First-principles data

Task: estimate the MACE-MPA-0 (machine-learned potential) result for Ga3Fe2Ti3 (space group P-62m) (remark: without LO-TO splitting).
Answer: highest Γ-point phonon frequency 225 cm-1